When Y on Si's site in amorphous Si4O5N2 (mean over sites) is calculated with r²SCAN (remark: the same calculation in HSE06 failed its lab check in oxides; a learned potential made the glass), the acceptor ionization energy (−1/0) is 0.89 eV.